DFT results

RbCuThSeS2 (space group Cmcm)
functional: r2SCAN
density: 5.19 g/cm³
energy above competing phases: 4 meV/atom
cohesive energy: 4.82 eV/atom